Crystal & Space group & Functional & Result \\
\hline
LaAg2Sn2 & P4/nmm & r²SCAN & mean Bader charge (La) 1.55 e; mean Bader charge (Ag) -0.55 e; mean Bader charge (Sn) -0.23 e \\
CuAl2O4 & P1 & r²SCAN+U & mean Bader charge (Cu) 1.22 e; mean Bader charge (Al) 2.58 e; mean Bader charge (O) -1.60 e \\
IrSrBa$_4$ & C2/c & r²SCAN & mean Bader charge (Ba) 0.70 e; mean Bader charge (Sr) -0.63 e; mean Bader charge (Ir) -2.16 e \\
Ge$_2$B$_2$O$_5$ & P1 & r²SCAN & mean Bader charge (Ge) 1.37 e; mean Bader charge (B) 2.43 e; mean Bader charge (O) -1.52 e \\
Hg$_2$GeSe & Pmn2$_1$ & r²SCAN+rVV10 & mean Bader charge (Hg) 0.00 e; mean Bader charge (Ge) 0.65 e; mean Bader charge (Se) -0.66 e \\
NbSi & Pnma & r²SCAN & mean Bader charge (Nb) 0.93 e; mean Bader charge (Si) -0.93 e \\
TaSc$_2$Ca$_3$N$_6$ & C2/m & r²SCAN & mean Bader charge (Ca) 1.42 e; mean Bader charge (Sc) 1.90 e; mean Bader charge (Ta) 2.55 e; mean Bader charge (N) -1.77 e \\
TiP$_2$O$_7$ & P2$_1$ & r²SCAN & mean Bader charge (Ti) 2.48 e; mean Bader charge (P) 3.90 e; mean Bader charge (O) -1.47 e \\